Computed values

r2SCAN on r2SCAN+rVV10 geometries run on amorphous HfO2 with 6.7 OH per nm², Cl atom (bonded to Hf of the surface) of reacted SiH3Cl (split into SiH3 (on O) and Cl (on Hf)), coverage 0.84 per nm² (remark: one small patch, and a learned potential made the glass; other products may be lower) finished: Bader effective charge of chlorine in the ground state = -0.72 e, q_Bader(Cl) with the core hole (hole charge included) = 0.04 e, Bader electron gain ΔN of the adsorbate in response to core ionization (overestimates the transferred charge) = 0.20